First-principles data

Zr2Pt2Se5Te3 in Pm by r2SCAN+rVV10 -> shortest distance from Se to its first shell of neighbours 2.539 Å, longest distance from Se to its first shell of neighbours 2.809 Å
In2Se in C2/m by PBEsol -> shortest distance from Se to its first shell of neighbours 2.774 Å, longest distance from Se to its first shell of neighbours 2.901 Å
Ti2ZrMoSe8 in C2/m by r2SCAN+rVV10 -> shortest distance from Se to its first shell of neighbours 2.541 Å, longest distance from Se to its first shell of neighbours 2.660 Å
Mo2ReS4Se2 in Cm by r2SCAN+D3(BJ) -> shortest distance from Se to its first shell of neighbours 2.528 Å, longest distance from Se to its first shell of neighbours 2.531 Å
Se3Te2 in Cc by rev-vdW-DF2 -> shortest distance from Se to its first shell of neighbours 2.461 Å, longest distance from Se to its first shell of neighbours 2.641 Å
Bi3SbSe2Te4 in Pm by HSE06+D3 -> shortest distance from Se to its first shell of neighbours 3.018 Å, longest distance from Se to its first shell of neighbours 3.110 Å
Ga4S4SeTe in C2/m by PBEsol -> shortest distance from Se to its first shell of neighbours 2.766 Å, longest distance from Se to its first shell of neighbours 3.024 Å
ZrTiSe4 in P2/m by r2SCAN+D3(BJ) -> shortest distance from Se to its first shell of neighbours 2.573 Å, longest distance from Se to its first shell of neighbours 2.668 Å